Computed values

Sr2SeI2 [P-3m1]; optB88-vdW; bulk modulus 19 GPa
Na2Ga2S3Se [C2]; PBEsol; volume 23.3 Å³ per atom